Task: estimate the r²SCAN result for a (100) slab of Mg<sub>2</sub>GaAl<sub>2</sub> (space group P2/m, monoclinic) (13.0 Å film).
Answer: average nearest-neighbor distance 2.772 angstrom, film thickness t from the outermost nuclear positions 11.43 angstrom and shortest interatomic contact 2.609 angstrom

Task: estimate the rVV10 result for neutral Ge on the Sn site (site 2 of 2) in Sn<sub>2</sub>GeS<sub>3</sub>Se<sub>3</sub> (space group P3m1, trigonal) (36-atom cell, from the pure elements).
Answer: E<sub>f</sub> 0.7 eV

Q: What does HSE give for the (10-10) surface of LaAu2In (space group P63/mmc) (12.5 Å film)?
A: The DOS within ~0.2 eV of E<sub>F</sub> is 0.512 states/eV per atom.

Q: What does SevenNet-0+D3(BJ) (machine-learned potential) give for a Lu-on-Mg substitution in geikielite (magnesium titanate) (space group R-3, rhombohedral) (1 in 8)?
A: The substitution energy E<sub>sub</sub> is -1.8 eV.

Task: estimate the GGA-PBEsol result for KNaTaNbO<sub>6</sub> (space group Pmmm, orthorhombic).
Answer: heat of formation -2.7 eV atom⁻¹

Task: estimate the GGA-PBEsol result for ScIn2AlGaN5 (space group Cm).
Answer: average high-frequency dielectric constant 6.630 and orientationally averaged refractive index in the long-wavelength limit 2.575

Task: estimate the r²SCAN result for neutral Ca on the La site in BaCa<sub>2</sub>LaNi (space group P4/mmm, tetragonal) (30-atom cell, from the pure elements).
Answer: E<sub>f</sub> 0.3 eV

Task: estimate the r²SCAN result for Co<sub>4</sub>PtNi<sub>2</sub> (space group Cm, monoclinic).
Answer: atomic volume 12 Å3/atom

Task: estimate the PET-OMat-S (machine-learned potential) result for WMo2Co2 (space group I4mm).
Answer: Hill shear modulus 80.09 GPa, aggregate Young's modulus Y (VRH) 216.0 GPa, stiffness matrix element C11 307.1 GPa, stiffness matrix element C12 238.7 GPa, stiffness matrix element C13 160.9 GPa and stiffness matrix element C33 399.4 GPa

Q: What does HSE give for Ba<sub>2</sub>Pd<sub>6</sub>SiAs (space group R-3m, rhombohedral)?
A: The computed VBM–CBM gap is 0.0 eV.

Q: What does r²SCAN give for neutral Sn on the Ni site in Ni<sub>3</sub>InSnSe<sub>2</sub> (space group R-3m, rhombohedral) (28-atom cell)?
A: The greatest distance moved by any host atom is 0.327 angstrom.

Task: estimate the PET-MAD-S 1.6 (machine-learned potential) result for Hg<sub>6</sub>ZnCd<sub>5</sub>Se<sub>4</sub>Te<sub>8</sub> (space group Fmm2, orthorhombic).
Answer: compression modulus 42 GPa

Task: estimate the r²SCAN-L result for Nb<sub>9</sub>Pd<sub>26</sub>Ge (space group I4/mmm, tetragonal).
Answer: DOS within ~0.4 eV of E<sub>F</sub> 0.516 states/eV per atom

Task: estimate the r²SCAN result for a Fe-on-Mo substitution in MoCo<sub>4</sub>Pt (space group F-43m, cubic) (1 in 4) (remark: doubtful).
Answer: DOS within ~0.4 eV of E<sub>F</sub> 1.012 states/eV per atom, spin polarization P close to the Fermi level -53.43 %, total spin magnetic moment of the cell 29.63 Bohr magnetons and maximum atom-resolved spin moment 3.141 Bohr magnetons

Q: What does HSE give for the neutral B vacancy in Y<sub>2</sub>Pd<sub>6</sub>B (space group Fm-3m, cubic) (36-atom cell)?
A: The DOS within ~0.4 eV of E<sub>F</sub> is 0.239 states/eV per atom.

Q: What does optB88-vdW give for epsilon-FeSi-type nickel monosilicide?
A: The DOS within ~0.4 eV of E<sub>F</sub> is 0.346 states/eV per atom.